Computed values

According to GFN1-xTB (tight binding), ZrTi4Se10 (P-3m1, trigonal) (at 2 GPa) (remark: doubtful: it relaxed to a cell whose proportions differ from the given one's by over 8%) has a volume of 19.5 Å³ per atom.